First-principles data

Hf2Te3S3 [Pm], sheet, 1 layer
functional: PBE+D3(BJ)
remark: doubtful
cleaving energy: 0.47 J/m2

rhombohedral bismuth selenide [No. 166], two-dimensional structure, 3-layer stack
functional: MACE-MPA-0+D3(BJ) (machine-learned potential)
cleaving energy: 0.37 J/m2

molybdenum trioxide-II [No. 11], two-dimensional structure, 3-layer stack
functional: rev-vdW-DF2
cleaving energy: 0.28 J/m2

ScNbPS₂ [No. 160], two-dimensional structure, 1 layer thick
functional: PBE+D3(BJ)
cleaving energy: 0.55 J/m2

WSSe [No. 160], two-dimensional structure, 4-layer stack
functional: PBE+D3(BJ)
cleaving energy: 0.69 J/m2

InSbSTe2 [R3m], sheet, 1 layer
functional: PBE+D3(BJ)
cleaving energy: 0.44 J/m2

1T-TiSe2 [P-3m1], sheet, 3 layers
functional: DFT-LDA
cleaving energy: 0.32 J/m2

TiS₂ (titanium disulfide) [No. 164], two-dimensional structure, 2-layer stack
functional: PBE+D3(BJ)
cleaving energy: 0.55 J/m2

ordered GaTe₀.₅Se₀.₅ [No. 186], two-dimensional structure, 2-layer stack
functional: PET-OMat-S+D3(BJ) (machine-learned potential)
cleaving energy: 0.31 J/m2

CoNiBr₄ [No. 12], two-dimensional structure, 2-layer stack
functional: DFT-LDA
cleaving energy: 0.23 J/m2

ordered In₀.₅Ga₀.₅Se [No. 164], two-dimensional structure, 4-layer stack
functional: PBE+D3(BJ)
cleaving energy: 0.32 J/m2

SnPtSe₄ [No. 12], two-dimensional structure, 2-layer stack
functional: PBE+D3(BJ)
cleaving energy: 0.43 J/m2